iridium monoboride (P6̄m2, hexagonal) by DFT-r2SCAN → E_f -0.21 eV atom⁻¹